DFT results

| crystal | symmetry | theory | remark | formation energy from the elements [eV atom⁻¹] |
|---|---|---|---|---|
| Ta3W5 | R32 | HSE06 | doubtful: it includes the strain energy of another functional's geometry | 0.04 |
| IrYSi3 | I4mm, #107 | PET-OMat-S (machine-learned potential) | - | -0.79 |
| SnMo2S6 | P-3m1, #164 | LDA | doubtful: it includes the strain energy of another functional's geometry | -0.61 |
| C10H7Sb3 | P-1, #2 | PET-OMat-S+D3(BJ) (machine-learned potential) | doubtful: it relaxed to a cell whose proportions differ from the given one's by over 8% | 0.38 |